First-principles data

compound & symmetry & case & functional & remark & formation energy [eV] \\
\hline
SnGeSSe$_{3}$ & P3m1 & neutral S self-interstitial (S$_{\mathrm{i}}$), 24-atom cell, from the pure elements & r2SCAN+D3(BJ) & doubtful: it includes the strain energy of another functional's geometry & 0.7 \\
ZrTiVN$_{3}$ & P3m1 & neutral Zr antisite on the vanadium site (Zr$_{\mathrm{V}}$), 24-atom cell, from the pure elements & optB88-vdW & doubtful: it includes the strain energy of another functional's geometry & -1.2 \\
Al$_{5}$Sb$_{4}$Bi & I$\bar{4}$m2 & neutral Bi self-interstitial (Bi$_{\mathrm{i}}$), 50-atom cell, from the pure elements & r2SCAN+D4 & doubtful: it includes the strain energy of another functional's geometry & 3.4 \\
HfNbS$_{4}$ & P$\bar{3}$m1 & neutral Hf vacancy (VHf), 24-atom cell, from the pure elements & DFT-LDA & doubtful: it includes the strain energy of another functional's geometry & 8.9 \\
β-WP$_{2}$ & - & neutral P vacancy (VP) (5-fold site), 36-atom cell, W-rich & GGA-PBEsol & - & 2.8 \\
CdHgTe2 & P3m1 & neutral Hg-on-Cd antisite, 36-atom cell, from the pure elements & r²SCAN & doubtful: it includes the strain energy of another functional's geometry & 0.8 \\
low cristobalite (SiO$_{2}$) & - & neutral O vacancy (VO), 24-atom cell, Si-rich & rSCAN & doubtful: it includes the strain energy of another functional's geometry & 1.0 \\
Ba$_{3}$Sr & P6$_{3}$/mmc & neutral N in an interstitial position (N$_{\mathrm{i}}$), 24-atom cell, Sr-rich & PET-OMat-S (machine-learned potential) & - & -1.0 \\
A15 Nb$_{3}$Ir & - & neutral Ir antisite on the Nb site (IrNb), 32-atom cell, Nb-rich & r²SCAN & - & 2.0 \\
Zr2Ta5C7 & C2/m & neutral Zr vacancy, 28-atom cell, from the pure elements & r²SCAN & - & 5.3 \\
LuScSi$_{2}$O$_{7}$ & C2 & neutral O vacancy (VO) (site 1 of 4), 33-atom cell, from the pure elements & GGA-PBEsol & - & 6.1 \\
BeZnSe$_{2}$ & R3m & neutral Zn vacancy (VZn), 28-atom cell, from the pure elements & GGA-PBEsol & - & 2.9 \\
SiGe & P63/mmc & neutral Ge-on-Si antisite, 32-atom cell, Ge-rich & MACE-MPA-0 (machine-learned potential) & - & 0.0 \\
Pb$_{2}$ZrTiO$_{6}$ & P4mm & neutral O vacancy (VO) (next to 1 Ti), 30-atom cell, from the pure elements & DFT-LDA & doubtful: it includes the strain energy of another functional's geometry & 5.4 \\
Ti$_{2}$WMoAl$_{12}$ & I4/mmm & neutral Al antisite on the Ti site (AlTi), 32-atom cell, from the pure elements & MACE-MPA-0 (machine-learned potential) & - & 2.7 \\
Pb2Mg3As2O2 & I4/mmm & neutral Mg interstitial, 36-atom cell, from the pure elements & DFT-LDA & doubtful: it includes the strain energy of another functional's geometry & 1.2 \\
WMoO$_{4}$ & P$\bar{6}$m2 & neutral O self-interstitial (O$_{\mathrm{i}}$), 24-atom cell, from the pure elements & PBE+D3(BJ) & - & 2.8 \\
Hf$_{2}$Ti$_{4}$C$_{3}$N$_{3}$ & C2 & neutral C vacancy (VC) (site 2 of 3), 36-atom cell, from the pure elements & GGA-PBE & - & 0.8 \\
Suzuki-type Li$_{6}$MgCl$_{8}$ & Fm$\bar{3}$m & neutral Cl vacancy (VCl) (5-fold site), 30-atom cell, from the pure elements & GGA-PBEsol & - & 4.5 \\
WP & P-6m2 & neutral W interstitial, 36-atom cell, W-rich & GGA-PBEsol & - & 8.7 \\
dhcp Al & - & neutral single vacancy (VAl) (site 2 of 2), 36-atom cell, from the pure elements & SCAN & doubtful: it includes the strain energy of another functional's geometry & 0.8 \\
beta-GaS & P63/mmc & neutral Ga vacancy, under +1% of biaxial strain in the (0001) plane, 32-atom cell, Ga-rich & PET-OMat-S (machine-learned potential) & doubtful: it includes the strain energy of another functional's geometry & 3.0 \\
2H-CrSe$_{2}$ & - & neutral Se vacancy (VSe), under +1% of biaxial strain in the (0001) plane, 24-atom cell, Se-rich & SevenNet-0 (machine-learned potential) & doubtful: it includes the strain energy of another functional's geometry & 1.0 \\
CdAl4 & R-3m & neutral Al vacancy (next to 9 Al and 3 Cd), 35-atom cell, Cd-rich & r²SCAN & doubtful: it includes the strain energy of another functional's geometry & 0.6 \\
Ta$_{2}$NbC$_{3}$ & P$\bar{3}$m1 & neutral C vacancy (VC) (next to 6 Ta), 24-atom cell, from the pure elements & WC & doubtful: it includes the strain energy of another functional's geometry & 0.9 \\
RbBiTe$_{2}$ & P6$_{3}$/mmc & neutral Rb self-interstitial (Rb$_{\mathrm{i}}$), 32-atom cell, from the pure elements & r2SCAN+D4 & doubtful & 0.7 \\
SrAl$_{4}$ & I4/mmm & neutral Al vacancy (VAl) (4-fold site), 45-atom cell, Al-rich & r²SCAN & doubtful & 1.2 \\
Pt2Sn3 & P63/mmc & neutral Sn vacancy (6-fold site), 30-atom cell, Pt-rich & GGA-PBEsol & - & 1.3 \\
RbF & P6$_{3}$/mmc & neutral Rb vacancy (VRb), 32-atom cell, F-rich & GGA-PBE & - & 0.2 \\
MnFe & Pm$\bar{3}$m & neutral Fe vacancy (VFe), 32-atom cell, Fe-rich & DFT-LDA & - & 2.1 \\
K$_{2}$Mg$_{3}$Ga$_{3}$ & R3m & neutral Mg antisite on the Ga site (MgGa) (next to 4 Ga and 4 K), 32-atom cell, from the pure elements & r²SCAN & doubtful: it includes the strain energy of another functional's geometry & -0.1 \\
GaAl$_{5}$N$_{6}$ & P3m1 & neutral Al vacancy (VAl) (site 1 of 5), 48-atom cell, from the pure elements & MACE-MPA-0 (machine-learned potential) & - & 8.5 \\